Calculated properties

With PBEsol on HSE06 geometries, we obtain for interstitial Cu in diamond cubic Si (Fd-3m) (charge 0, spin 1/2, about Td symmetry, nucleus: Si with 4 Si at 2.36 Å, 7.09 Å from the atom with the most spin, mean of 4 alike) (remark: probably depends on the cell's size) a site spin magnetisation (Voronoi-cell integration) of 0.003 electrons.

With r2SCAN + T-matrix and Boltzmann transport, we obtain for Er on Ge's site in diamond-cubic Ge (Fd-3m) (charge +1, Er relaxed off the site, no free-carrier scattering, 1e20 defects/cm³) (remark: this method missed its lab check on dopants that give free carriers; rough, as its electronic state depends on the k-points; sensitive to a small gap between the defect's levels; its structure depends on the supercell's size) an average phonon-defect scattering rate at 0.5 THz of 0.24 ns⁻¹, an average phonon-defect scattering rate at 1 THz of 66 ns⁻¹, an average phonon-defect scattering rate at 1.5 THz of 86 ns⁻¹, an average phonon-defect scattering rate at 2 THz of 120 ns⁻¹, an average phonon-defect scattering rate at 3 THz of 94 ns⁻¹ and an average phonon-defect scattering rate at 4 THz of 40 ns⁻¹.

With optB88-vdW//rev-vdW-DF2, we obtain for Al(CH3)3* → Al(CH3)2* + CH3* on Cl-precovered, Al-terminated Al3Ta(110) (8.6 Cl/nm²) (surface cell area 1.4 nm²) (remark: the same calculation in rev-vdW-DF2 missed its lab check on clean surfaces' barriers; the surface itself rearranges; the layer rearranges into a lower form than its reference; the layer has a lower arrangement that the search missed; counts from the reactant's rearranged layer; the top may be too high, as its layer is in a higher form than the reactant's; may include a further rebuilding of the surface; only an estimate, as no saddle converged) an activation energy from the adsorbed reactant of 0.84 eV.

Calculations on a surface Co atom (bonded to 7 Si, and to Si of the adsorbate; 0.6 Å below the adsorbate-free surface's top heavy atom) beside reacted SiI4 (split into I2Si (on Co and Si) and 2 × I (on Co and Si)) on Si-terminated bare CoSi2(111) surface (outermost trilayer Si-Co-Si) (coverage = 0.91/nm2) with r2SCAN ΔSCF on r2SCAN+rVV10 geometries (remark: its lab check passed, but had no case like this; other products may be lower) yield a binding energy offset of the cobalt 2p3/2 photoemission peak from the substrate's own peak of 0.12 eV, an initial-state contribution to the Co 2p3/2 core-level shift relative to the substrate peak of 0.22 eV and a ΔBE_final(Co 2p3/2) vs. substrate peak of -0.10 eV.

Calculations on a single Ru adatom at a close-packed step of Nb(110) with DFT-PBEsol (remark: the adatom is metastable, as it's lower once it enters or rearranges the surface) yield a distance to the nearest Nb atom at the step's foot of 2.37 angstrom, an atoms-in-molecules (Bader) charge at the step foot of -0.96 e and an absolute Hirshfeld spin moment at the foot of the step of 0.00 μ_B.

Calculations on the aqueous cleavage of the Si-C bond of Si(OH)2-CH2 in the ring Si(OH)2CH2(SiH2CH2)2 (a cluster model of SiC or SiCO) by HF2⁻ (3 additional explicit water molecules, 1 M etchant, associative mechanism) with r2SCAN-D4/SMD//B3LYP-D4 (remark: this method missed its lab check; the change with temperature is unreliable) yield a decadic logarithm of the Eyring–Polanyi rate per bond in s⁻¹ at 80 °C with etchant at 1 mol dm⁻³ of -9.6.

Calculations on the (Sc_Al–N_i) defect complex in wurtzite AlN (P6_3mc) (charge +1, spin 1, about Cs symmetry, nucleus: N with 1 N at 1.26 Å, 1 Al at 1.83 Å and 1 Sc at 2.14 Å, part of the defect and with the most spin) with hybrid DFT (HSE06) yield an isotropic part of the nitrogen-14 hyperfine tensor of 12.8 MHz, an axial part b of the ¹⁴N hyperfine interaction (A∥ = a_iso + 2b) of -13.0 MHz, a ¹⁴N NQCC of -0.93 MHz, an asymmetry parameter η of 0.28, a site spin magnetisation (Voronoi-cell integration) of 0.918 electrons and a PAW-sphere s spin population of the atom of 0.020 electrons.

Calculations on the reaction Zr-O + NH3 → Zr-NH2 + H-O of one molecule with one Zr-O bond in amorphous-phase Zr2Al2O7 (one representative bond of length 2.17 Å between the attacked Zr (bound to 7 O) and the departing O (bound to 1 Al and 2 Zr, at 97° and 107° to the bond)) with r2SCAN on r2SCAN+rVV10 geometries (remark: not checked against measurements; a learned potential made the glass; other bonds change too; the search is unsure in glasses with a metal) yield a relative energy ΔE of the reactant complex (free gas + empty glass = 0) of 1.74 eV.

Calculations on one impact of a neutral 25 eV Ar atom on Mo(110), with half a layer of O in threefold hollows (2×1) (incident along the normal, aimed at a point 0.1 Å from the highest atom, which is O, on a line that passes 0.10 Å from O 1.1 Å above the top and 1.65 Å from Mo at the top, slab at 0 K) with PBEsol on r2SCAN geometries (remark: not checked against measurements; one trajectory, not a mean) yield a permanent energy change of the relaxed substrate and any sputtered or scattered species at rest, referenced to the unbombarded substrate and free projectile of 0.39 eV.

Calculations on the (Ca_Al–Y_Al) defect complex in sapphire (Al2O3) (charge 0, spin 1/2, about C1 symmetry, nucleus: Y with 8 O at 2.07 to 3.00 Å, part of the defect, 4.13 Å from the atom with the most spin) with r2SCAN on HSE06 geometries (remark: the isotropic part lacks core polarization) yield a ⁸⁹Y isotropic hyperfine coupling constant of -10.7 MHz and an axial component b of the ⁸⁹Y hyperfine tensor (where A∥ = a + 2b) of -5.08 MHz.

With HSE06-D3(BJ)//r2SCAN+rVV10, we obtain for the reaction O-H* + O-GeCl3* → (O)2GeCl2* + HCl (later ligand exchange; following O-H* + GeCl4 → O-GeCl3* + HCl; the grafted Ge is bonded to one O of the surface) on amorphous SiO2 with 4.1 OH/nm² (1.45 nm² surface cell) (remark: not checked against measurements; one patch of a glass that a learned potential made) an overall reaction energy, products separated of 0.75 eV, a reaction energy to the separated products at the best site found of 0.62 eV, a pre-desorption reaction energy (to adsorbed products) of 0.44 eV and a desorption energy of the volatile product of 0.32 eV.

Calculations on Ru(tmm)(CO)3 adsorbed on Al/Ru-terminated RuAl(110) (tmm: trimethylenemethane) with detailed balance with unit sticking on r2SCAN+rVV10//rev-vdW-DF2 (remark: the same calculation in rev-vdW-DF2 missed its lab check on binding energies; a pose with a barely broken bond is lower; some starts fell apart, so it may be short-lived; the slab's lower magnetic state isn't used) yield a lg(k_des/s⁻¹) at T = 200 °C of -18.2, a lg(k_des/s⁻¹) at T = 300 °C of -11.7 and a lg(k_des/s⁻¹) at T = 400 °C of -7.2.

Calculations on orthorhombic antipolar Hf0.75Zr0.25O2 (space group No. 61, Pbca) containing lanthanum on 12.5% of its cation sites and charge-balancing oxygen vacancies on 3.12% of its O sites (unstressed, disorder represented by a single Hf21Zr7La4O62 quasirandom cell) with DFT (LDA) (remark: not checked against measurements) yield an energy relative to the polar orthorhombic Pca2_1 phase of -5.7 meV per formula unit.

Calculations on an In atom (neighbours O at 2.17, 2.18, 2.20 and 2.30 Å; nearest metal Zn at 3.07 Å; 5.39 Å from the defect) with the most spin in its sphere at an O vacancy (charge +1; the missing O was bonded to 1 In, 1 Ga and 2 Zn; nearest metals Ga at 2.0 Å, In at 2.1 Å, Zn at 2.7 Å, Zn at 2.8 Å and In at 3.3 Å) in reduced-density amorphous InGaZnO4 (ρ = 4.75 g cm⁻³) with DFT (r2SCAN) (remark: not checked against measurements; a learned potential made the glass; this method's Ga and In couplings were 30 to 70% too small in two measured radicals; the isotropic part lacks core polarization; this form is never the stable one in HSE06) yield a Fermi contact term for ¹¹⁵In of 3577 MHz, a ¹¹⁵In hyperfine coupling tensor principal component (smallest in magnitude) of 3523 MHz, a ¹¹⁵In hyperfine coupling tensor principal component (intermediate in magnitude) of 3525 MHz and a ¹¹⁵In hyperfine coupling tensor principal component (largest in magnitude) of 3682 MHz.

Calculations on the band of the O-H stretch of hydrogen-bonded OH bonded to two Hf (one mode per cell) at the reacting site before the step O-H* + AlEt3 → O-AlEt2* + C2H6 on hydroxylated (-111)-oriented monoclinic HfO2 surface with 2.3 × 10¹⁴ terminal and 2.3 × 10¹⁴ bridging OH per cm² (cell area 1.3 nm²) with rev-vdW-DF2 (remark: not checked against measurements) yield an IR intensity per cell with the field normal to the surface of 37 km/mol.

Calculations on gaseous InCl(OH) (name: chloro(hydroxo)indium) with binary-encounter-Bethe (BEB) theory on G0W0 levels//ωB97X-D3(BJ) (remark: this method missed its lab check) yield a σ_max (total electron-impact ionization) of 9.86 Å².

With HISS, we obtain for O-deficient site (V_O) with 2 H added, close to the monoclinic HfO2(001)/a-SiO2 interface (2.0 Å into the a-SiO2 from interface 1) (remark: one site in one model; not checked against measurements) a total binding energy with respect to 2 isolated H atoms (positive = stable), with the charge state held at +2 of 4.79 eV and a binding energy (positive if bound) relative to 2 free H atoms (Fermi level at mid-gap of monoclinic HfO2) of 4.79 eV.

With DFT (r2SCAN), we obtain for diffusion of the pair of substitutional B and a vacancy on Si sites along the (211) twin boundary in C11b MoSi2 (remark: not checked against measurements; may depend on the cell's width) a migration energy along [1-20] of 1.52 eV, a migration energy along [21-5] of 1.52 eV and a minimum migration barrier over directions, relative to the bulk value of 0.90 eV.

Calculations on Fe_Ga in monoclinic Ga2O3 (charge -1, spin 2, on the Ga site with 6 O at a mean 2.00 Å, about Cs symmetry) with PBEsol on HSE06 geometries yield a N↑ − N↓ summed over all Fe atoms of 3.70 electrons, a N↑ − N↓ summed over all Ga atoms of -0.05 electrons and a N↑ − N↓ summed over all O atoms of 0.36 electrons.

With RPBE//rev-vdW-DF2, we obtain for the reaction TaCp(CO)2* → Ta(CO)2* + (Cp)* on N-terminated ε-TaN(10-11) (remark: a pose with a barely broken bond is lower; a much lower path may exist) an activation energy from the adsorbed reactant of 1.32 eV.

With hybrid DFT (HSE06), we obtain for coplanar Te_Se–V_Se defect pair in 2D 2H-WSe2 (free-standing monolayer) (remark: not checked against measurements) a complex binding energy (neutral pair from neutral constituents, energy cost of separating the pair) of 0.04 eV.

With PBEsol with a finer k-mesh on r2SCAN+rVV10 geometries, we obtain for a short-circuited TaN(111)/Hf0.5Zr0.5O2(001)/TaN(111) capacitor with a polar Pca2_1 film and Ta-terminated electrodes (d = 8 cation planes, ordered cation sublattice, B1-phase TaN strained to be commensurate with the film, one domain, abrupt junctions, P referred to the cubic fluorite parent phase) (remark: the same calculation in r2SCAN+rVV10 missed its lab check; an electrode reconstructed; includes any change in the interface's bonding) a change in electron barrier height on polarisation reversal (pointing away from the electrode minus towards it) of -0.77 eV.

With PBEsol on HSE06 geometries, we obtain for the (Si_Y–Vac_Y) defect complex in cubic Y2O3 (charge -1, spin 1/2, on the Y site with 6 O at a mean 2.28 Å and the Y site with 6 O at a mean 2.28 Å, about C1 symmetry, nucleus: Si with 4 O at 1.65 to 1.69 Å, part of the defect, 3.04 Å from the atom with the most spin) (remark: this charge is never the stable one; the isotropic part lacks core polarization) an isotropic hyperfine constant a(²⁹Si) of 4.48 MHz and an axial component b of the ²⁹Si hyperfine tensor (A∥ = a + 2b) of -0.48 MHz.

Calculations on the (S_O–Vac_O) defect complex in wurtzite ZnO (P6_3mc) (spin-1/2 center with charge +1, near-Cs symmetry) with DD-PBE0 on HSE06 geometries (remark: this charge is never the stable one) yield a N↑ − N↓ summed over all O atoms of 0.30 electrons, a N↑ − N↓ summed over all S atoms of 0.05 electrons and a N↑ − N↓ summed over all Zn atoms of 0.65 electrons.